Computed values

Mg-for-Ga substitution at a Ga dangling bond with three N back-bonds near the interface of Si3N4 on polar GaN surfaces, Si3N4/GaN interface 1, gallium-polar (0001) orientation of the GaN, 0.6 Å into the GaN
functional: r²SCAN
remark: one site in one model; not checked against measurements
passivation reaction energy (negative if exothermic) exchanging atoms with hcp Mg and α-Ga (Fermi level at mid-gap of GaN): -0.93 eV